Calculations on Hf7SiO16 [P1] with DFT (r2SCAN) yield a net magnetic moment of 0.00 μB per atom.